formula	case	method	remark	Hirshfeld charge on the Ti atom [e]	Hirshfeld charge on the tert-butoxo ligand [e]	Hirshfeld spin population on the Ti atom	Hirshfeld spin population on the tert-butoxo ligand
gaseous Ti(OtBu)	name: (tert-butoxo)titanium	ωB97X-D3(BJ)	a ground state's spin is unsure	0.15	-0.15	1.01	-0.01